DFT results

Task: estimate the HSE06 result for a (100)-oriented film of Ta₂Al₃ (roughly 9 Å in thickness, outermost Al sites occupied by Cu).
Answer: work function 4.05 eV

Q: What does WC give for a (0001) film of FeCo4 (about 8 Å thick ({111} on the underlying cubic axes), with Mn for the outermost Co)?
A: The work function is 3.28 eV.

Task: estimate the PBEsol result for the (112̄0) surface of Ge₂Te₃ in R3̄m, #166 (t_film = 8.1 Å).
Answer: work function 4.82 eV

Q: What does HSE12s give for a (0001)-oriented film of Sc₆Sn₂O (film thickness ~10 Å, plane indexed on the ordered lattice, Ga replacing the outermost Sc atoms)?
A: The work function is 3.88 eV.

Task: estimate the r2SCAN result for the (001) surface of Sr4IrPd in C2/c (9.6 Å film).
Answer: work function 2.53 eV

Task: estimate the LDA result for the (110) surface of TiRuIrAl in F4̄3m, #216 (t_film = 10.7 Å).
Answer: work function 4.80 eV

Q: What does PBEsol give for the (001) surface of NbPtGe in Pnma, #62 (t_film = 3.7 Å)?
A: The work function is 4.27 eV.

Q: What does LDA give for the (100) surface of YbRu2Ge2 in I4/mmm (10.5 Å film)?
A: The work function is 4.53 eV.

Task: estimate the optB88-vdW result for the (101̄0) surface of MnNi₅ in P6̄2m, #189 (t_film = 14.8 Å).
Answer: work function 4.18 eV

Task: estimate the PBEsol result for the (101) surface of NbNi4Al5 in P4/mmm (8.4 Å film).
Answer: work function 4.46 eV

Task: estimate the r²SCAN+SOC result for the (11-20) surface of SnSi3C in R3m (7.4 Å film).
Answer: work function 4.64 eV

Q: What does PBEsol give for the (010) surface of Nb₅Al in Cmmm, #65 (t_film = 20.4 Å)?
A: The work function is 4.84 eV.

Task: estimate the r2SCAN result for a (100)-oriented film of ordered Hf₀.₈Ti₀.₂C (thickness ≈ 7 Å, indexed as {310} in the underlying cubic cell, Ge substituted for the outermost C).
Answer: work function 3.75 eV

Q: What does MS-B86bl give for the (110) surface of TiTaNbIr in F-43m (13.4 Å film)?
A: The work function is 4.27 eV.

Task: estimate the optB88-vdW result for the (100) surface of ordered GaP₀.₂As₀.₄Sb₀.₄ in I4̄m2, #119 (t_film = 6.2 Å) (remark: doubtful).
Answer: work function 4.84 eV

Q: What does optPBE-vdW give for a Br_Se center in a sheet of ordered PdTeSe₀.₅S₀.₅ (substitution level 1/4) (remark: doubtful)?
A: The work function is 6.13 eV.